Computed values

tetragonal Ta₂AuNiCu₂In₂ (P4̄m2, tetragonal) was studied in AM05 (remark: doubtful: it includes the strain energy of another functional's geometry), where its ΔEf equals 0.10 eV/atom.
tetragonal Ti₂Nb₃Ru₅ (P4/mmm, tetragonal) was studied in PET-MAD-S 1.6 (machine-learned potential), where its average volume per atom equals 15.5 Å³/atom.
HfNi4Li (F-43m) was studied in HSE06 hybrid DFT, where its νH equals 0.294, its aggregate compressional wave velocity VP equals 5.320 km s⁻¹, its polycrystalline transverse sound velocity equals 2.871 km s⁻¹ and its ΘD (elastic) equals 411.3 K.
Within HSE06 hybrid DFT, trigonal InYAl₂N₄ (P3m1, trigonal) is found to have a calculated electronic band gap of 2.43 eV.
tetragonal V₂Cu₃ (I4/mmm, tetragonal) was studied in DFT (PBEsol), where its average volume per atom equals 11.9 Å³/atom.
orthorhombic B₃P₂As (Pmm2, orthorhombic) was studied in evGW@r2SCAN, where its calculated Eg (direct) equals 2.059 eV.
hexagonal SrPd₃Cu₂ (P6/mmm, hexagonal) was studied in r2SCAN meta-GGA, where its density equals 8.449 g/cm3, its mean nearest-neighbour (NN) spacing equals 2.670 Å, its a-axis lattice constant equals 5.453 Å, its unit cell dimension c equals 4.075 Å and its mean bond length between the Cu site and its 6 nearest neighbours equals 2.575 Å.
Within r2SCAN meta-GGA, trigonal Mg₃Cd₂HgSe₆ (P3m1, trigonal) is found to have a ΔEf of -1.02 eV/atom.
trigonal CsMnFeO₆ (P3̄1m, trigonal) was studied in DFT (PBEsol) (remark: not the ground state), where its net magnetization equals 0.33 μB/atom.
trigonal Hf₂W₇ (P3̄m1, trigonal) (biaxially strained by -2% in the (0001) plane) was studied in r2SCAN meta-GGA, where its average volume per atom equals 16.5 Å³/atom.
Within SOGGA, monoclinic Ba₂GeS₃ (C2/c, monoclinic) (remark: doubtful: it includes the strain energy of another functional's geometry) is found to have a ΔEf of -1.41 eV/atom.
orthorhombic N₂O (Pnma, orthorhombic) (at 2 GPa) was studied in GLLB-SC, where its calculated electronic band gap equals 8.70 eV.
Within PET-OMat-S (machine-learned potential), orthorhombic CoNi₆AgAl₈ (Cmmm, orthorhombic) is found to have an average volume per atom of 12.5 Å³/atom.
Within r2SCAN meta-GGA, tetragonal ordered Ga₀.₂₅In₀.₅Al₀.₂₅N (P4/mmm, tetragonal) is found to have an electronic density of states near the Fermi level (within about 0.2 eV) of 0.071 states/eV per atom.
Zn5SeTe4 (Cm) (+1% uniaxial strain along [001]) was studied in DFT-LDA, where its calculated electronic band gap equals 0.82 eV.
monoclinic C₅H₅BO₄ (P2₁/c, monoclinic) (biaxially strained by +2.4% in the (001) plane) was studied in vdW-DF, where its effective mass of electrons equals 5.96 m0.